Computed values

| Compound | Space group | Functional | Result |
|---|---|---|---|
| tetragonal Zr2MoAu | P4/mmm | M06-SX | D(E) averaged from about 0.2 eV below to about 0.2 eV above E_F 0.445 states/eV per atom; mean carrier speed at the Fermi energy 6.672 10⁵ m/s |
| Cr3W | Immm | PBEsol | formation enthalpy 0.07 eV/atom |
| orthorhombic WPt6Ti5 | Cmmm | PET-OMat-S (machine-learned potential) | formation enthalpy -0.80 eV/atom |
| tetragonal V2Co4PtGeSi4 | I4mm | PBEsol | D(E) averaged from about 0.4 eV below to about 0.4 eV above E_F 0.705 states/eV per atom; spin polarisation near the Fermi level 6.02 %; highest spin moment of any atom 0.360 μB |